Calculated properties

crystal, symmetry, theory, modulus of elasticity in shear [GPa], elastic modulus [GPa]
Sc₃Mo₂Ge₃, P6₃/mcm, r²SCAN, 84, 208
Sr2Sc2Ge2O, I4/mmm, r²SCAN, 48, 115
Zr₂NiGe₂, C2/m, r²SCAN, 83, 210
trisodium vanadate, Pmn2₁, r²SCAN, 17, 47